First-principles data

AuInMg2 [Pmm2, #25], +2% biaxial strain in the (010) plane; LAK; D(E) averaged from about 0.2 eV below to about 0.2 eV above E_F 0.314 states/eV per atom; average electron speed at the Fermi level 10.60 10⁵ m/s